Simulation summary

transition-state theory on RPBE with PBEsol's prefactor run on single magnesium adatom at a close-packed step of Nb(110) (remark: the same calculation in r2SCAN+rVV10 missed its lab check on barriers; the slab's magnetism may be an artefact; only a scale, as the barrier is under 3 kT) finished: step-edge diffusion hop rate per path along the lower side of the step at 250 °C = 1.3e+11 s⁻¹, step-edge diffusion hop rate per path along the lower side of the step at 400 °C = 2.5e+11 s⁻¹